Crystal	Space group	Case	Theory	Remark	Result
thermal ALD of Co on Co(0001) from CoCl2, then H2	-	doses: 10 Pa for 2 s then 100 Pa for 10 s, with 5 s purges	a mean-field microkinetic model on optB88-vdW//rev-vdW-DF2 (worse than guessing on published processes)	this model missed its lab check; growth may be false or begin too cold, as the functionals may put it too far downhill; self-limited growth	net GPC (Co, 200 °C) 0.34 atoms/nm²; net GPC (Co, 300 °C) 0.53 atoms/nm²
hexafluorobutadiene adsorbed on Si(100)-(2×1), with one OH and one H on each dimer, and every OH on the same side of the row	-	0.85 intact molecules per nm²	r2SCAN+rVV10	at best metastable, as a reacted form is lower in r2SCAN+rVV10	shortest non-bonded adsorbate F to surface H distance 2.24 Å; largest-magnitude change in C-F bond length on adsorption (signed) 0.013 Å
Au_3 on the (101) surface of α-cristobalite SiO2 bearing 4.9 F atoms per nm²	-	unreacted with the surface	DFT (PBEsol)	the same calculation in r2SCAN+rVV10 missed its lab check; the flat form isn't level	energy of the heaped or upright form less the flat-lying form -0.08 eV
RuAl(110)/wz-GaN(0001)/RuAl(110) stack in short circuit	-	single-domain film of 8 cation layers, abrupt interfaces, CsCl-type RuAl coherently strained to the film	r2SCAN+rVV10	not checked against measurements; the electrode is strained by up to 7.6%	out-of-plane internal field E_int in the film (positive if parallel to the polarization) 2.2 MV/cm
sp²-bonded amorphous BN	-	reaction B-N + H2 → B-H + H-N of one molecule with one B-N bond, in the product state for one representative 1.45 Å B–N bond, attacked B initially coordinated by 3 N, leaving N by 3 B at 116° and 130° to that bond	r2SCAN+rVV10	the glass is a bond-switching model; the attacked bond doesn't fully break	internuclear distance r between the attacked boron and the leaving nitrogen 1.75 Å; distance from the molecule-derived attacking H to the attacked B site 1.19 Å; distance of the transferred hydrogen from the incoming molecule's attacking hydrogen 2.76 Å; N(leaving)–H(transferred) distance 1.03 Å
fcc aluminum	-	He interstitial migration, path: the lowest for long-range travel	RPBE	-	migration energy 0.11 eV
amorphous Si3N4 with 4.3 NH2 and 4.3 NH per 100 Å² of surface	-	reaction Ru(dmbd)(CO)3 → RuC9H10O3(NH2)* (in which the surface's Si-N bond parts, with what it took from the surface in brackets; Ru(dmbd)(CO)3 = tricarbonyl(2,3-dimethylbutadiene)ruthenium), in-plane cell area 1.16 nm², pressure of the gas 10 Pa	transition-state theory on optB88-vdW//r2SCAN+rVV10	r2SCAN+rVV10 missed its lab check on sticking probabilities; its edge-sharing tetrahedra may be unusually reactive; one patch of a glass that a learned potential made; the slab has a lower form; with estimated vibrations	log k (base 10, k in s⁻¹) for the surface reaction from the adsorbed state at 250 °C -6.3
cobalt monosilicide	P213	unsupported (111) film with a thickness of 1.27 nm, made, asymmetric slab of 20 atomic layers, Co-terminated top surface cut 0.71 Å above the next Si layer, T = 300 K, transport along [10-1]	r2SCAN meta-GGA	not checked against measurements; magnetic here, unlike the bulk, perhaps spuriously; functionals differ widely on its moments	ballistic conductance per width G/W at -0.2 eV relative to the Fermi level 2.41 G₀/nm; ballistic conductance per width G/W at -0.1 eV relative to the Fermi level 1.55 G₀/nm; ballistic conductance per width G/W at +0.1 eV relative to the Fermi level 1.35 G₀/nm; ballistic conductance per width G/W at +0.2 eV relative to the Fermi level 2.99 G₀/nm
free pair of neutral oxygen and rhodium atoms	-	lowest state found, impact parameter b = 0, vs. Ecm	scalar-relativistic CCSD(T)	not checked against measurements	minimum internuclear distance at a collision energy of 1000 eV 0.4464 Å
amorphous HfO2 network	-	reaction Hf-O + H2 → Hf-H + H-O of one molecule with one Hf-O bond, one representative bond of length 2 Å between the attacked Hf (bound to 5 O) and the departing O (bound to 4 Hf, at 102°, 108° and 123° to the bond)	transition-state theory on r2SCAN+rVV10	not checked against measurements; a learned potential made the glass; other bonds change too; may be several orders of magnitude too high; the search is unsure in glasses with a metal; includes the molecule's move from another atom, where it may react more easily; rough, as the saddle's unstable mode wasn't resolved; the attacked bond doesn't fully break; a higher saddle may lie on the way; no tunnelling or back reaction	log10 of the rate constant in s⁻¹ from the pre-reaction complex at 25 °C 0.5
amorphous indium gallium zinc oxide with an atomic ratio of In:Ga:Zn = 3:1:2	-	O atom (bonded to 1 In and 3 Zn; 3.74 Å from the defect) at an O vacancy holding two H (charge +2; as one H on metal and a hydroxyl; the missing O was bonded to 2 In and 1 Ga; nearest metals In at 2.1 Å, In at 2.4 Å, Ga at 2.4 Å, Ga at 3.2 Å and Zn at 3.5 Å)	r2SCAN meta-GGA	such values missed their lab check; a learned potential made the glass	¹⁷O NMR quadrupolar coupling parameter C_Q 2.93 MHz; quadrupolar asymmetry 0.36
free-standing (011) slab of monoclinic (P21/c) ZrO2 with 8 cation layers	-	1 H2O(ads) per side per cell, cell area 38 Å²	r2SCAN+rVV10	not checked against measurements	average Bader charge on the cations of cation plane 1, counting inwards from the surface (mean of the two sides) 2.66 e; average Bader charge on the cations of cation plane 2, counting inwards from the surface (mean of the two sides) 2.67 e; average Bader charge on the cations of cation plane 3, counting inwards from the surface (mean of the two sides) 2.68 e; average Bader charge on the cations of cation plane 4, counting inwards from the surface (mean of the two sides) 2.67 e
Sn-doped Pbcn ZrO2 (37.5 cat.% Sn)	-	zero pressure, one Zr20Sn12O64 SQS	r2SCAN meta-GGA	not checked against measurements	shortest axis of the pseudocubic unit cell 4.919 Å; intermediate edge length of the pseudocubic cell 5.223 Å; longest pseudocubic lattice parameter 5.719 Å
w-Al0.75Sc0.25N with 12.5% Zr and 4.17% compensating vacancies on the cation sublattice	-	zero stress, one Al28Sc12Zr6N48 special quasirandom structure (SQS), single-domain	r2SCAN+rVV10	-	clamped-ion contribution to the piezoelectric constant e33 -0.36 C/m2; e33 (internal-strain contribution) 3.30 C/m2; clamped-ion elastic constant C33 360 GPa
gaseous Al(CF3)Cl	-	name: chloro(trifluoromethyl)aluminium	binary-encounter-Bethe (BEB) theory on Hartree-Fock orbitals with an ωB97M-V threshold	not checked against measurements	maximum total electron-impact ionization cross section 9.68 Å²; electron energy at the peak of the ionisation cross section 88 eV
the gas-phase dissociation NbO(OH)2 → Nb(OH)2 + O	-	-	PBE0-D3(BJ)//ωB97X-D3(BJ)	not checked against measurements	BDE(0 K) 7.07 eV
ScRuP	P-62m	r2SCAN structure	LAK + Boltzmann transport with a constant mean free path	the same calculation in r2SCAN missed its lab check; so anisotropic that a polycrystal's value can lie far from the mean	ordinary RH (B ∥ a, B → 0, 295 K) -3.54 ×10⁻¹⁰ m³/C; ordinary Hall resistivity per unit field ρH/B at 295 K for weak B along c (negative for electron-like conduction) 58.5 ×10⁻¹⁰ m³/C; ordinary ⟨RH⟩ (295 K, B → 0, orientation average) 17.1 ×10⁻¹⁰ m³/C
bare (100) face of TiN	-	tricarbonyl(trimethylenemethane)ruthenium adsorbed on a full inhibitor layer of trimethoxy(propyl)silane (bound by Si(nPr)(OMe)3 → SiC5H13O2* + CH3O*; 1.7 per nm²), less one molecule per cell,, in-plane cell area 1.78 nm², pressure of the gas 10 Pa	transition-state theory on r2SCAN+rVV10	not checked against measurements; with estimated vibrations	log10(θ) at adsorption-desorption equilibrium for the intact molecule, 250 °C, reactions ignored 0.0
the reaction Ti(N(CH3)2)2(Cp)* → Ti(N(CH3)2)2* + (Cp)* on Si-terminated C49-TiSi2(021) (axes a < c < b)	-	-	rev-vdW-DF2	this method puts whole depositions too far uphill	ΔEr (each adsorbed species calculated separately) 0.28 eV
Au2P2Pb	Cmcm	at the r2SCAN equilibrium geometry, lattice constants ordered a < c < b	HSE06 hybrid DFT	-	⟨vF⟩ 9.18 ×10⁵ m/s
the reaction Rh(EtCp)(chd)(g) + 2 HCHO(g) → Rh(s) + C6H6(g) + 7/2 C2H2(g) + 2 CO(g) + 4 H2(g)	-	chd: 1,3-cyclohexadiene	ωB97M-V with measured sublimation enthalpies	this method missed its lab check	change in enthalpy on reaction, ΔH, at 298 K 7.21 eV
Ge(110) with H termination away from the reaction site	-	reaction CH3* + H* → CH4(g) (recombinative desorption) at two bonded surface atoms (Ge-CH3 and Sn-H), surface supercell of 1.36 nm²	transition-state theory on RPBE//r2SCAN+rVV10	r2SCAN+rVV10 missed its lab check on barriers; a higher saddle may lie on the way; the surface rearranged as it relaxed	lg(k/s⁻¹) at 300 °C -2.9; lg(k/s⁻¹) at 400 °C -0.4; lg(k/s⁻¹) at 500 °C 1.4
B-for-Si substitution at the (101) twin interface in MnP-type NiSi	-	one impurity atom per 1.01 nm²	RPBE	not checked against measurements	segregation energy at the most stable site, relative to a substitutional site in bulk NiSi (negative = favorable segregation) -0.17 eV
tetragonal SnO2 (P42/mnm) with 4.17% of the Sn atoms replaced by As (1.1×10²¹ cm⁻³)	-	periodically repeated neutral dopants, lattice constants fixed at the undoped r2SCAN values, no SOC	r2SCAN meta-GGA	the same calculation in HSE06 missed its lab check; the Fermi level is uncertain	Fermi level relative to the valence band maximum 2.654 eV; energy upshift ΔE of the fundamental absorption edge 1.059 eV